Calculated properties

According to r2SCAN, a Si vacancy near the SiO2-covered polar faces of 4H-SiC (within the 4H-SiC layer, 3.8 Å from its C-polar (000-1) face adjoining SiO2 at interface 2, site bonded to 4 C) (remark: one site in one model; the same calculation in HSE06 missed its lab check) has a (-1/-2) charge transition level above the VBM of 4H-SiC of 2.05 eV and a (-2/-3) charge transition level above the VBM of 4H-SiC of 2.56 eV.